First-principles data

crystal; space group; case; theory; remark; result
Au2Ag7Ga2(010) slab; C2/m; 8.0 Å thick; DFT-r2SCAN; doubtful; near-Fermi-level density of states (DOS, window half-width ≈ 0.2 eV) 0.342 states/eV per atom
Ta2WCu; -; (110) film, about 9 Å thick, with Pt for the outermost Cu; rev-vdW-DF2; -; near-Fermi-level density of states (DOS, window half-width ≈ 0.2 eV) 0.785 states/eV per atom
FeCoHfSi2; I-4m2; -; DFT-PBEsol; -; "near-Fermi-level density of states (DOS, window half-width ≈ 0.2 eV) 0.523 states/eV per atom; Hill-averaged shear modulus G_H 111.4 GPa; E_Hill 283.0 GPa; C11 329.4 GPa; C12 149.0 GPa; C13 134.6 GPa"
Ni7Cu3(110) slab; C2/m; 10.1 Å thick; HSEsol; -; "near-Fermi-level density of states (DOS, window half-width ≈ 0.2 eV) 0.223 states/eV per atom; spin polarization P close to the Fermi level 3.94 %; maximum atom-resolved spin moment 0.977 μB"
WPd2Ag; P4/mmm; -; r2SCAN+D3(BJ)-ATM; -; "near-Fermi-level density of states (DOS, window half-width ≈ 0.2 eV) 0.455 states/eV per atom; Fermi velocity averaged over the Fermi surface 5.868 10⁵ m/s"
PtInF6; C2/m; 2D sheet, 1L; HSE06+D3(BJ); doubtful: the average over energy may be far from the value at the Fermi level itself, and can even change the other way; near-Fermi-level density of states (DOS, window half-width ≈ 0.2 eV) 0.550 states/eV per atom
Ba3Au; Cmcm; -; r2SCAN+rVV10; -; near-Fermi-level density of states (DOS, window half-width ≈ 0.2 eV) 1.207 states/eV per atom
Sc3Ru2Al; P4/mmm; (110) surface, 6.9 Å film; DFT-PBEsol; -; near-Fermi-level density of states (DOS, window half-width ≈ 0.2 eV) 0.826 states/eV per atom